First-principles data

| compound | symmetry | system | functional | remark | result |
|---|---|---|---|---|---|
| osmium boride (Os2B3) | P6_3/mmc | - | BEEF-vdW | - | density of states within about 0.2 eV of the Fermi energy 0.163 states/eV per atom |
| Ti2MoAl | - | (110) film, about 14 Å thick, with Ta for the outermost Ti | HSE | - | density of states within about 0.2 eV of the Fermi energy 0.437 states/eV per atom |
| intermetallic TaNbMoMn | P4mm | - | HISS | - | density of states within about 0.2 eV of the Fermi energy 0.626 states/eV per atom; mean carrier speed at the Fermi energy 5.027 10⁵ m/s |
| hafnium selenide (Hf3Se4) | C2/m | (110) facet, 13.7 Å film | GGA-PBEsol | - | density of states within about 0.2 eV of the Fermi energy 0.542 states/eV per atom |
| intermetallic Pt3CuAl2 | P4/mmm | - | r²SCAN | - | density of states within about 0.2 eV of the Fermi energy 0.305 states/eV per atom |
| zirconium palladium selenide (Zr6PdSe2) | P-62m | (10-10) facet, 12.9 Å film | r2SCAN+SOC | - | density of states within about 0.2 eV of the Fermi energy 0.917 states/eV per atom |
| niobium vanadium silicide (NbVSi) | Pnma | (001) facet, 7.9 Å film | HSE | doubtful: the average over energy may be far from the value at the Fermi level itself, and can even change the other way | density of states within about 0.2 eV of the Fermi energy 0.412 states/eV per atom |
| Cr3C2 | Cmcm | - | HSE | - | density of states within about 0.2 eV of the Fermi energy 0.418 states/eV per atom |
| scandium aluminum germanide (ScAlGe) | Cmcm | (010) facet, 9.8 Å film | MVS | - | density of states within about 0.2 eV of the Fermi energy 0.284 states/eV per atom |
| Ta2MoN3 | Pmc21 | (010) surface, 8.9 Å film | HISS | - | density of states within about 0.2 eV of the Fermi energy 0.437 states/eV per atom |
| intermetallic TaRu5(10-10) | P-62m | 16.4 Å film | SG4 | - | density of states within about 0.2 eV of the Fermi energy 1.071 states/eV per atom |
| Hf3CuC | Cmcm | (110) surface, 12.6 Å film | HSE | - | density of states within about 0.2 eV of the Fermi energy 0.420 states/eV per atom |
| lanthanum iridium platinum phosphide (La2Ir2Pt2P3) | I-4m2 | (100) facet, 4.1 Å film | HSE | - | density of states within about 0.2 eV of the Fermi energy 0.444 states/eV per atom |
| intermetallic Zr4PtGa | I422 | - | rev-vdW-DF2 | - | density of states within about 0.2 eV of the Fermi energy 1.071 states/eV per atom |
| titanium indium tin carbide (Ti4InSnC2) | P-6m2 | (11-20) facet, 4.7 Å film | r2SCAN+SOC | - | density of states within about 0.2 eV of the Fermi energy 0.686 states/eV per atom |
| intermetallic BaPdInGa(11-20) | R3m | 6.7 Å film | r²SCAN | doubtful | density of states within about 0.2 eV of the Fermi energy 0.687 states/eV per atom |
| HfSnS2 | R-3m | (10-10) surface, 10.0 Å film | HSE | doubtful | density of states within about 0.2 eV of the Fermi energy 0.235 states/eV per atom |
| intermetallic BaMgAuGa2(100) | Imm2 | 11.1 Å film | GGA-PBEsol | - | density of states within about 0.2 eV of the Fermi energy 0.689 states/eV per atom |
| Sc4PtNi2Au | R-3m | (11-20) surface, 4.6 Å film | HSE | doubtful | density of states within about 0.2 eV of the Fermi energy 0.686 states/eV per atom |
| intermetallic MoIr3Al2(110) | P4/mmm | 4.1 Å film | GGA-PBEsol | doubtful | density of states within about 0.2 eV of the Fermi energy 0.984 states/eV per atom |
| Rh3Al4 | R-3m | (0001) surface, 6.7 Å film | WC | - | density of states within about 0.2 eV of the Fermi energy 0.506 states/eV per atom |
| intermetallic Pd7Ni5(100) | C2/m | 5.4 Å film | GGA-PBEsol | - | density of states within about 0.2 eV of the Fermi energy 1.532 states/eV per atom; spin polarization ratio near the Fermi energy -64.45 %; largest local spin magnetic moment μ_spin 0.879 μB |
| intermetallic Y2Zn2Al | - | film with its surfaces parallel to the (100) planes, about 10 Å thick (on the ordered crystal's own axes), with Sc for the outermost Y | GGA-PBEsol | - | density of states within about 0.2 eV of the Fermi energy 0.905 states/eV per atom |
| intermetallic Zr3Au2Zn4(001) | C2/m | 14.0 Å film | HSE | - | density of states within about 0.2 eV of the Fermi energy 0.537 states/eV per atom |